When YbYAgS3 in #12 is calculated with r2SCAN meta-GGA, the interband ε2 (0.5 eV) is 8.3, the interband ε2 (0.75 eV) is 4.6, the interband ε2 (1 eV) is 4.0, the interband ε2 (1.25 eV) is 3.1, the interband ε2 (1.5 eV) is 2.1 and the interband ε2 (2 eV) is 1.4.
When Ti3Ru4In in #166 is calculated with r2SCAN meta-GGA, the interband ε2 (0.5 eV) is 34, the interband ε2 (0.75 eV) is 9.0, the interband ε2 (1 eV) is 8.6, the interband ε2 (1.25 eV) is 18, the interband ε2 (1.5 eV) is 27 and the interband ε2 (2 eV) is 37.
When ScAu5 in #189 is calculated with r2SCAN meta-GGA, the interband ε2 (0.5 eV) is 72, the interband ε2 (0.75 eV) is 34, the interband ε2 (1 eV) is 23, the interband ε2 (1.25 eV) is 13, the interband ε2 (1.5 eV) is 11 and the interband ε2 (2 eV) is 14.
When Y4Mg5Ag in #12 is calculated with r2SCAN meta-GGA, the interband ε2 (3 eV) is 9.7 and the interband ε2 (5 eV) is 5.9.
When Sc2PtB6 in #55 is calculated with r2SCAN meta-GGA, the interband ε2 (3 eV) is 12 and the interband ε2 (5 eV) is 8.0.
When HfRu2IrB in P4/mmm is calculated with r2SCAN meta-GGA, the interband ε2 (3 eV) is 29 and the interband ε2 (5 eV) is 13.
When MgPdIn in #107 is calculated with r2SCAN meta-GGA, the interband ε2 (0.5 eV) is 9.7, the interband ε2 (0.75 eV) is 13, the interband ε2 (1 eV) is 32, the interband ε2 (1.25 eV) is 27, the interband ε2 (1.5 eV) is 17 and the interband ε2 (2 eV) is 17.
We ran r2SCAN meta-GGA on Mg3Au3Ga2 in #12 and found that its interband ε2 (3 eV) is 6.2 and its interband ε2 (5 eV) is 3.0.